We ran PBEsol at r²SCAN's lattice on a nickel interstitial next to substitutional carbon in Si (charge 0, Cs symmetry, local vibrational mode: the 3rd highest of 3 found about its light atoms) (remark: further local modes may be missing) and found that its harmonic wavenumber for a supercell of 64 lattice sites with single-k-point sampling is 601 cm⁻¹.
We ran DFT (PBEsol) on the band of the rock of CH3 bonded to N (mixed with the bend of OH bonded to Si; the 2nd highest in wavenumber of 4 such; one mode per cell) at the reacting site after the step O-H* + O-Hf(C5H5)(NMe2)2* → (O)2Hf(C5H5)(NMe2)* + HNMe2 (earlier: HfCp(NMe2)3 binds at O-H and loses NMe2 as HNMe2) on amorphous SiO2 with 4.1 OH per nm² (1.5 nm² cell) (remark: such values missed their lab check in r2SCAN+rVV10; one small patch, and a learned potential made the glass; the product may have lower forms) and found that its band position (harmonic approximation) is 1108 cm⁻¹.
We ran r²SCAN+rVV10 on the band of the bend of OH bonded to two Hf (the 3rd highest in wavenumber of 5 such; one mode per cell) at the reacting site after the step O-H* + HfI4 → O-HfI3* + HI on hydroxylated monoclinic HfO2(-111) with terminal and bridging OH densities of 2.3 and 2.3 nm⁻² respectively (A_cell = 1.3 nm²) (remark: such values missed their lab check in r2SCAN+rVV10; the product may have lower forms) and found that its band position (harmonic approximation) is 925 cm⁻¹ and its ω_harm (D in place of H) is 680 cm⁻¹.
When the band of the bend of NH bonded to two Si (the highest in wavenumber of 3 such; one mode per cell) at the reacting site after the step Mo(CO)6 → Mo(CO)5* + CO on NH2/NH-terminated β-Si3N4(0001) (6.0 NH2 nm⁻², 6.0 NH nm⁻²) (A_cell = 1.5 nm²) is calculated with rev-vdW-DF2 (remark: such values missed their lab check in r2SCAN+rVV10; the product may have lower forms), the band position (harmonic approximation) is 1160 cm⁻¹.